tetragonal Bi3O2S3 (No. 139), element: S, site: S3 by BSE on r2SCAN => BSE core-exciton binding energy of the first S K-edge peak 0.0 eV, S K-edge linear dichroism 0.83 Mb
rhombohedral WHfLi2O6 (No. 146) by r²SCAN => density ρ 7.39 g cm⁻³, decomposition energy (negative if stable) 41 meV per atom, cohesion energy 6.25 eV atom⁻¹
monoclinic CdCu2GeTe3Se (010) (No. 8) by r2SCAN+rVV10 => E_surf 0.64 J m⁻²
wurtzite-stannite copper zinc silicon selenide by AMSET without the carriers' screening of phonons (r2SCAN's bands fitted to HSE06's, with spin-orbit coupling) => fraction of hole scattering due to polar phonons in the pure crystal at 600 K 96 %, p-type power factor anisotropy at 600 K (AMSET, best-axis peak over worst-axis value at the same doping) 3.3, AMSET best-axis power factor S²σ at optimal hole doping at 600 K 15.4 μW/(cm K²), AMSET electrical conductivity at 600 K for a hole concentration of 10¹⁹ cm⁻³ 28 S/cm, hole mobility at p = 10¹⁹ cm⁻³ and 600 K (AMSET) 17 cm² V⁻¹ s⁻¹
trigonal CdGeTeO6 (No. 149) by r²SCAN => magnetization M 0.00 Bohr magnetons per atom
DyNbO4 (I41/a) by r2SCAN+rVV10 (remark: 4f moments left out) => magnetization M 0.00 Bohr magnetons per atom
triclinic CaSi2O5 by HSE06 => theoretical direct gap Eg^dir 7.18 eV
hexagonal Bi2MnZr6 (No. 189) by r2SCAN+rVV10, from the optical spectrum => intraband plasma energy ħω_p 2.01 eV
cubic TaGe (221) (No. 198) by PBEsol => E_surf 2.26 J m⁻²
InNbS2 (P-6m2) by r²SCAN => density ρ 5.60 g cm⁻³, decomposition energy (negative if stable) 38 meV per atom, cohesion energy 4.69 eV atom⁻¹, DOS(EF) 0.40 per eV per atom
monoclinic Ta2CoZn2O8 (No. 15) by HSE06 => V/N 11.3 A^3/atom
tetragonal TiCd2O4 (No. 95) by r²SCAN => lattice thermal conductivity κa at 300 K from r2SCAN BTE calculations 3.67 W/m-K, r2SCAN lattice thermal conductivity κL in the b direction at 300 K from the phonon Boltzmann equation 3.67 W/m-K, lattice contribution to the c-axis thermal conductivity at 300 K from Boltzmann transport theory at the r2SCAN level 3.69 W/m-K, Λ50 at 300 K (phonon BTE, r2SCAN) 69.1 nm, isotopically pure average lattice thermal conductivity at 300 K (r2SCAN, BTE) 3.70 W/m-K, four-phonon (4ph) share of scattering among the phonons responsible for heat transport at 300 K from the Peierls–Boltzmann equation in r2SCAN 7.7 %
Sc3S2 (R-3m) by r²SCAN => density ρ 3.38 g cm⁻³, decomposition energy (negative if stable) 8 meV per atom, cohesion energy 5.29 eV atom⁻¹, DOS(EF) 0.56 per eV per atom
tetragonal Zn2HgMg2Se5 (No. 119) by r2SCAN+rVV10 => LTC in the direction of easiest heat flow at 300 K from the phonon Boltzmann equation at the r2SCAN level 3.14 W/m-K
La2SbS5 (Pbam) by r²SCAN => V/N 23.0 A^3/atom
Mn3Co4Si (I4/mmm) by r²SCAN => minimum plasma frequency over all directions 2.78 eV, highest Drude plasma frequency along any direction 2.94 eV, intraband plasma frequency for a-axis polarisation 2.78 eV, b-axis plasma energy ħω_p 2.78 eV, c-axis plasma frequency 2.94 eV, rms electron velocity at the Fermi level 2.47 10⁵ m/s
CrVO4-type TiPO4 (Cmcm) by HSE06 (remark: without scattering by spins) => lattice thermal conductivity along the a axis at 300 K from the Boltzmann transport equation with HSE06 19.27 W/m-K, b-axis lattice thermal conductivity at 300 K (HSE06, phonon BTE) 14.51 W/m-K, lattice thermal conductivity along the c axis at 300 K (BTE, HSE06) 13.72 W/m-K, mean lattice contribution to the thermal conductivity at 300 K with all elements monoisotopic (Boltzmann equation, HSE06) 15.96 W/m-K, lattice thermal conductivity (LTC) along the highest-LTC direction, HSE06-BTE, 300 K 19.27 W/m-K
hexagonal BaHfS3 (barium hafnium sulfide) (No. 194) by r2SCAN+rVV10 => magnetization M 0.00 Bohr magnetons per atom
monoclinic Ti3O5 (trititanium pentoxide) (No. 12), (101) slab by r²SCAN => vacuum work function 3.25 eV
LaGa2 (P6/mmm), wavelength: 555, thickness: 200 by PBEsol => minimum principal-axis plasma energy ħω_p,min 3.33 eV, principal plasma energy ratio ħω_p,mid/ħω_p,max 1, reflectivity at 555 nm 45 %, −Re(ε)/Im(ε) at a wavelength of 555 nm 0.00, CIELAB lightness 73.9, color coordinate a* 1
cubic GaIn3O6 (No. 206) by r²SCAN => compression modulus 177 GPa
monoclinic Bi2Sr5O2 (No. 12) by HSE06 => ΔHf -1.73 eV atom⁻¹
orthorhombic WTlSbO6 (No. 46) by r²SCAN => G 70 GPa, E-modulus 172 GPa
NaMnAs (P4/nmm) by r²SCAN => G 28 GPa, E-modulus 69 GPa